When strontium copper oxide (Sr4Cu2O7) (#14) is calculated with r2SCAN + spin-orbit coupling (remark: The undoped crystal's own electrons and holes change the coefficient by 10 μV/K or more up to 10¹⁹ per cm³ at 900 K, and the second set's often at heavier doping and lower temperature too. Those values hang on the gap, and on giving electrons and holes the same relaxation time. r2SCAN usually makes a gap too narrow. HSE06 gives these bands a gap of 2.18 eV), the number density of carriers of each sign without doping at 600 K is 2.6e+16 cm⁻³ and the number density of carriers of each sign without doping at 900 K is 1.9e+18 cm⁻³. We ran r2SCAN + spin-orbit coupling on NaCuO (I4/mmm) (remark: The holes are so heavy that they may hop rather than move in bands, which the calculation assumes) and found that its number density of carriers of each sign without doping at 900 K is 2e+16 cm⁻³. We ran HSE06 + spin-orbit coupling on hafnium zirconium palladium antimonide (Hf2ZrPd4Sb4) (#121) and found that its number density of carriers of each sign without doping at 600 K is 1.1e+16 cm⁻³ and its number density of carriers of each sign without doping at 900 K is 5.3e+17 cm⁻³. We ran r2SCAN + spin-orbit coupling on AuAlTe2 (Pccm) and found that its number density of carriers of each sign without doping at 600 K is 7.2e+14 cm⁻³ and its number density of carriers of each sign without doping at 900 K is 4.8e+16 cm⁻³. When Hf2TiNi4Sb4 (I-42m) is calculated with HSE06 + spin-orbit coupling, the number density of carriers of each sign without doping at 600 K is 1.1e+17 cm⁻³ and the number density of carriers of each sign without doping at 900 K is 2.4e+18 cm⁻³. We ran r2SCAN + spin-orbit coupling on the Nb-Co-Sn compound NbCoSn (#216) (remark: The undoped crystal's own electrons and holes change the coefficient by 10 μV/K or more up to 10¹⁹ per cm³ at 900 K, and the second set's often at heavier doping and lower temperature too. Those values hang on the gap, and on giving electrons and holes the same relaxation time. HSE06 gives these bands a gap of 1.41 eV) and found that its number density of carriers of each sign without doping at 600 K is 9.6e+15 cm⁻³ and its number density of carriers of each sign without doping at 900 K is 8e+17 cm⁻³. We ran r2SCAN + spin-orbit coupling on Bi4TeS5 (#12) (remark: The undoped crystal's own electrons and holes change the coefficient by 10 μV/K or more up to 10¹⁸ per cm³ at 300 K, up to 10²⁰ at 600 K and up to 10²⁰ at 900 K, and the second set's often at heavier doping and lower temperature too. Those values, of which some even have their sign reversed, hang on the gap, and on giving electrons and holes the same relaxation time. r2SCAN usually makes a gap too narrow. HSE06 gives these bands a gap of 0.33 eV) and found that its number density of carriers of each sign without doping at 300 K is 2.4e+17 cm⁻³, its number density of carriers of each sign without doping at 600 K is 7.4e+18 cm⁻³ and its number density of carriers of each sign without doping at 900 K is 3.3e+19 cm⁻³. We ran HSE06 + spin-orbit coupling on 2H-molybdenum sulfoselenide and found that its number density of carriers of each sign without doping at 900 K is 3.7e+16 cm⁻³. When Bi2O2(SO3) (#1) is calculated with r2SCAN + spin-orbit coupling, the number density of carriers of each sign without doping at 900 K is 8.3e+14 cm⁻³. When RuSi4P4 (#1) is calculated with r2SCAN + spin-orbit coupling, the number density of carriers of each sign without doping at 900 K is 7.5e+15 cm⁻³. We ran HSE06 on Tm2NiAs2 (P63/mmc) and found that its number density of carriers of each sign without doping at 300 K is 6.4e+20 cm⁻³, its number density of carriers of each sign without doping at 600 K is 7e+20 cm⁻³ and its number density of carriers of each sign without doping at 900 K is 7.8e+20 cm⁻³. We ran r2SCAN + spin-orbit coupling on B32 LiGa (remark: The undoped crystal's own electrons and holes change the coefficient by 10 μV/K or more up to 10²⁰ per cm³ at 300 K, up to 10²⁰ at 600 K and up to 10²⁰ at 900 K, and the second set's often at heavier doping and lower temperature too. Those values, of which some even have their sign reversed, hang on the overlap, and on giving electrons and holes the same relaxation time. r2SCAN can close a real gap. HSE06 gives these bands no gap) and found that its number density of carriers of each sign without doping at 300 K is 2.2e+20 cm⁻³, its number density of carriers of each sign without doping at 600 K is 2.7e+20 cm⁻³ and its number density of carriers of each sign without doping at 900 K is 3.5e+20 cm⁻³. We ran r2SCAN + spin-orbit coupling on copper gallium aluminum selenide (Cu3GaAl2Se6) (#5) (remark: The undoped crystal's own electrons and holes change the coefficient by 10 μV/K or more up to 10¹⁸ per cm³ at 900 K, and the second set's often at heavier doping and lower temperature too. Those values hang on the gap, and on giving electrons and holes the same relaxation time. r2SCAN usually makes a gap too narrow. HSE06 gives these bands a gap of 1.87 eV) and found that its number density of carriers of each sign without doping at 600 K is 4.9e+14 cm⁻³ and its number density of carriers of each sign without doping at 900 K is 4.2e+16 cm⁻³. We ran r2SCAN + spin-orbit coupling on silver copper sulfide (Ag3CuS2) (#88) (remark: The undoped crystal's own electrons and holes change the coefficient by 10 μV/K or more up to 10¹⁸ per cm³ at 900 K, and the second set's often at heavier doping and lower temperature too. Those values hang on the gap, and on giving electrons and holes the same relaxation time. r2SCAN usually makes a gap too narrow. HSE06 gives these bands a gap of 1.94 eV) and found that its number density of carriers of each sign without doping at 900 K is 7.9e+16 cm⁻³. When the Dy-Mg-In compound DyMgIn (#189) is calculated with r2SCAN + spin-orbit coupling (remark: The undoped crystal's own electrons and holes change the coefficient by 10 μV/K or more up to 10²⁰ per cm³ at 300 K, up to 10²¹ at 600 K and up to 10²¹ at 900 K, and the second set's often at heavier doping and lower temperature too. Those values, of which some even have their sign reversed, hang on the overlap, and on giving electrons and holes the same relaxation time. r2SCAN can close a real gap. In the DFT code and without spin-orbit coupling, HSE06 gives these bands no gap), the number density of carriers of each sign without doping at 300 K is 3.3e+20 cm⁻³, the number density of carriers of each sign without doping at 600 K is 3.7e+20 cm⁻³ and the number density of carriers of each sign without doping at 900 K is 4.6e+20 cm⁻³. When Sn3Se2S2 (C2/m) is calculated with r2SCAN + spin-orbit coupling (remark: The undoped crystal's own electrons and holes change the coefficient by 10 μV/K or more up to 10¹⁸ per cm³ at 600 K and up to 10¹⁹ at 900 K, and the second set's often at heavier doping and lower temperature too. Those values, of which some even have their sign reversed, hang on the gap, and on giving electrons and holes the same relaxation time. r2SCAN usually makes a gap too narrow. HSE06 gives these bands a gap of 0.94 eV), the number density of carriers of each sign without doping at 300 K is 1.9e+14 cm⁻³, the number density of carriers of each sign without doping at 600 K is 1.8e+17 cm⁻³ and the number density of carriers of each sign without doping at 900 K is 2.4e+18 cm⁻³.